First-principles data

copper silver nickel oxide (CuAg2Ni3O6) (space group C2/m, no. 12) was studied in DFT-PBEsol (remark: doubtful: it relaxed to a cell whose proportions differ from the given one's by over 8%), where its DOS near E_F (about ±0.4 eV) equals 0.486 states/eV per atom, its spin polarization P close to the Fermi level equals 52.48 %, its max. atomic spin moment m_s equals 0.703 μB and its mixing enthalpy with respect to R-3m CuNiO2 and R-3m AgNiO2 equals 8.156 meV/atom.
zirconium titanium nitride (Zr3Ti5N8) (space group F222, no. 22) was studied in r²SCAN+rVV10, where its DOS near E_F (about ±0.4 eV) equals 0.417 states/eV per atom.
Within DFT (r2SCAN), Sc4Fe2SiGe3 (space group Cm, no. 8) is found to have a DOS near E_F (about ±0.4 eV) of 0.690 states/eV per atom, a spin polarization P close to the Fermi level of -19.63 %, a max. atomic spin moment m_s of 2.334 μB and a mixing enthalpy with respect to Immm FeSc2Si2 and Immm FeSc2Ge2 of 3.467 meV/atom.
Ti2Ni intermetallic (space group Fmmm, no. 69) was studied in DFT-PBEsol (remark: doubtful: it relaxed to a cell whose proportions differ from the given one's by over 8%), where its DOS near E_F (about ±0.4 eV) equals 0.873 states/eV per atom.
Ta12AgIr14 (space group Fmm2) was studied in BEEF-vdW, where its DOS near E_F (about ±0.4 eV) equals 0.701 states/eV per atom.
molybdenum ruthenium nitride (Mo7RuN8) (space group P3m1, no. 156) was studied in DFT (r2SCAN), where its DOS near E_F (about ±0.4 eV) equals 0.355 states/eV per atom.
Cr2Fe (space group Fmmm) was studied in r²SCAN+SOC, where its DOS near E_F (about ±0.4 eV) equals 0.718 states/eV per atom, its max. atomic spin moment m_s equals 2.383 μB and its maximum on-site orbital magnetic moment (absolute value) equals 0.038 μB.
An Al-on-Zn substitution in Sc3Cu2Zn3 intermetallic (space group P-62m, no. 189) (1 out of 9) was studied in vdW-DF-C09, where its DOS near E_F (about ±0.4 eV) equals 0.794 states/eV per atom.